Computed values

1. clean silver (111) surface, ordered monolayer of the carboxylic acid C11H5F17O2 (R-COOH → RCOO* + ½ H2, R = 1H,1H,2H,2H-perfluorodecyl), 1-molecule cell, 2.32 molecules/nm²: r2SCAN+rVV10 on rev-vdW-DF2 geometries (remark: not checked against measurements) SAM formation energy per molecule vs the unfunctionalized surface and gas-phase precursor (negative if exothermic) -1.27 eV, work function of the surface without the monolayer 4.53 eV
2. otherwise clean 2×1 surface of fully strained Si0.5Ge0.5(001) on Si, in-plane strain −2.0%, reaction SiCl2* → SiCl* + Cl* (decomposition of an adsorbed fragment; the group's Cl moves to a surface Si atom that is two bonds from its site) bridging the two atoms of one dimer (Si and Si), 2.36 nm² surface cell: r2SCAN+rVV10 (remark: not checked against measurements; one random arrangement of the alloy) reaction energy, E(products) − E(reactants) 0.03 eV, reaction energy for forming the product at the most favourable site found -0.06 eV
3. [In(C2H4NO2)3] dissolved in water, distorted octahedral, singlet, ligand bound by 3 amine N and 3 carboxyl O; ligand, in any protonation state: glycinate: ωB97M-V/SMD//B3LYP-D4 with no outer waters highest occupied MO energy -10.080 eV, LUMO level (possibly a diffuse orbital) 0.460 eV, solvation energy from a continuum solvent model -266.7 kJ mol⁻¹, electric dipole moment 13.56 D
4. gaseous SiMe2F(NHSiMe3), name: fluorodimethyl(trimethylsilylamino)silane: binary-encounter-Bethe (BEB) theory on G0W0 levels//ωB97X-D3(BJ) (remark: not checked against measurements) total ionization cross section at an incident electron energy of 70 eV 25.3 Å², total ionization cross section at an incident electron energy of 100 eV 24.7 Å², total ionization cross section at an incident electron energy of 200 eV 19.6 Å², total ionization cross section at an incident electron energy of 500 eV 11.5 Å², total ionization cross section at an incident electron energy of 1000 eV 6.94 Å²
5. scandium trialuminide (Pm-3m), vacancy-mediated rhenium diffusion, Al-substitutional, in a pair with V_Al, rich limits at Δμ_i = 0 or zero vacancy formation energy, whichever is reached first, without other compounds: PBEsol on r2SCAN geometries (remark: the same calculation in r2SCAN missed its lab check; diffusion in real samples may be far faster) E_a for diffusion, equilibrium c_v, Al-rich 3.90 eV, E_a for diffusion, equilibrium c_v, Sc-rich 3.27 eV
6. cubic yttrium oxide, aluminum substituting for yttrium paired with nitrogen substituting for oxygen, charge +2, C1 symmetry, local vibrational mode: the 2nd highest of 5, shared by the defect's Al and N: HSE06 at r2SCAN's lattice (remark: its lab check passed, but had no case like this) harmonic frequency ω 720 cm-1
7. excess chlorine atom in a-Ti35Al15N50, mean across simulation boxes, uncorrected for zero-point motion: RPBE on rescaled r2SCAN geometries (remark: not checked against measurements; the glass itself settled at a saddle, which makes this unsure; a cell of the glass isn't fully settled; the settled glass's own saddles weren't calculated, which makes the barrier unsure; one hop may have a higher saddle; an unconverged hop may be higher; leaves out a cell with no converged saddle; for H in metallic glasses such barriers are mostly above the measured ones; a learned potential made the glass) overall activation barrier per atom for permeation from Cl2 in the gas phase 2.19 eV
8. tetragonal strontium titanate (I4/mcm), manganese substituting for titanium, charge -2, spin 5/2, about Ci symmetry, nucleus: Ti with 6 O at 1.81 to 2.03 Å, 3.88 Å from the atom with the most spin, mean of 4 alike: r2SCAN on HSE06 geometries (remark: hardly checked against measurements for such a metal; some of the distortion may be the host's own; in a test radical the isotropic part was over 25% off the all-electron value) isotropic hyperfine parameter a for ⁴⁷Ti -0.25 MHz, axial component of the ⁴⁷Ti hyperfine tensor, (A∥ − a_iso)/2 -0.19 MHz
9. gaseous PH(CF3), name: hydrido(trifluoromethyl)phosphorus: binary-encounter-Bethe (BEB) theory on G0W0 levels//ωB97X-D3(BJ) (remark: not checked against measurements) peak position of the electron-impact ionization cross section 95 eV
10. bare RuAl(110), ordered monolayer of the thiol C2H6S (R-SH → RS* + ½ H2, R = ethyl), 3.99 molecules per nm², 1 per cell: r2SCAN+rVV10 on rev-vdW-DF2 geometries (remark: not checked against measurements; r2SCAN+rVV10's magnetism here may be an artefact) SAM formation energy per molecule vs the unfunctionalized surface and gas-phase precursor (negative if exothermic) -2.39 eV, work function of the surface without the monolayer 4.81 eV
11. quartz-type germanium dioxide, aluminum substituting for germanium paired with fluorine substituting for oxygen, most stable geometry for each charge state: DD-r2SCAN (remark: the supercell may bias an open shell's anisotropy; not checked against measurements) lowest eigenvalue of the elastic dipole tensor in charge state +1, with the Fermi level at the VBM (positive for lattice expansion) -0.2 eV, P_2 (principal elastic dipole components ordered P_1 ≤ P_2 ≤ P_3, positive = expansive), q = +1, E_F = E_VBM 0.3 eV, highest principal component of the elastic dipole tensor, P_max (charge state +1, Fermi level at the valence band maximum, positive for expansion of the host) 1.7 eV
12. ZnInGaO4 (R3m), Br on O's site, ordered model, (1 Ga + 3 Zn)-coordinated O site, charge +1: hybrid DFT (HSE06) (remark: its small supercell probably lowers the symmetry) Br–Zn interatomic distance (3 closest Zn neighbours) 2.40 Å, Br–Zn bond-stretching stiffness for each of the 3 Zn atoms closest to Br 4.9 eV/Å², nearest-neighbor Br–Ga distance 2.53 Å, spring constant for stretching between bromine and the closest gallium atom 2.8 eV/Å²
13. amorphous In-Ga-Zn oxide (In:Ga:Zn = 3:2:1), In atom (bonded to 6 O at 2.10 to 2.41 Å), defect-free, quenched sample 3: HSE06 on r2SCAN geometries (remark: such values missed their lab check, which had only other elements; a learned potential made the glass) C_Q(¹¹⁵In) -142 MHz
14. pristine Ir(111), band of the umbrella of CH3 bonded to N (mixed with the antisymmetric deformation of CH3 bonded to Si; 2 modes per cell) at the reacting site after the step SiMe3* → SiMe2* + Me* (earlier: SiMe3(NMe2) dissociates at its bond to NMe2), cell area 1.0 nm²: r2SCAN+rVV10 (remark: such values missed their lab check in r2SCAN+rVV10; the product may have lower forms) position of the band's lowest-lying mode in the harmonic approximation 1410 cm-1, upper end of the band's harmonic frequency range 1441 cm-1
15. splitting of surface-bound NiN into adsorbed nickel and nitrogen atoms on Al-terminated NiAl(100): optB88-vdW//rev-vdW-DF2 (remark: this method puts whole depositions too far uphill) reaction energy with each species adsorbed separately -0.99 eV
16. missing O atom near the interface of a GeO2 film on Ge(110), distance to interface 1 = 2.0 Å, in a-GeO2, Ge coordination number 2: hybrid DFT (HSE06) (remark: one site in one model) total spin magnetic moment (q = 0) 0.00 μ_B, shortest Ge-Ge distance across the vacancy in charge state 0 2.47 Å